DFT results

Calculations on D019 Co₃Pt with r2SCAN meta-GGA yield a largest atom-resolved magnetic moment of 2.05 μB, a μ0M of 1.47 T, a modulus of the electron spin polarization P(EF) of 44 % and a ferromagnetic stabilization energy relative to the lowest competing magnetic order of 97 meV per magnetic atom. As measured, Co3Pt (P63/mmc) has a saturation magnetisation of 1.382 T (hexagonal).
Calculations on Mn₂PtO₆ (P-31m, #162) with r2SCAN+U yield a largest atom-resolved magnetic moment of 2.50 μB, a μ0M of 0.00 T and a ferromagnetic stabilization energy relative to the lowest competing magnetic order of -19 meV per magnetic atom.
With r2SCAN meta-GGA, we obtain for Ti6GaSbH2 (P4/mmm) a largest atom-resolved magnetic moment of 0.57 μB, a μ0M of 0.00 T, a modulus of the electron spin polarization P(EF) of 0.00 % and a ferromagnetic stabilization energy relative to the lowest competing magnetic order of -32.8 meV per magnetic atom.
Calculations on KCo₄Te₄ (Amm2, #38) with r2SCAN meta-GGA yield a largest atom-resolved magnetic moment of 2.09 μB, a μ0M of 0.00 T and a ferromagnetic stabilization energy relative to the lowest competing magnetic order of -8 meV per magnetic atom.